Calculated properties

PBEsol run on triclinic Li₂MgI₄ (P1̄) finished: configurational energy (Cmmm ordering taken as zero) = 28.31 meV atom⁻¹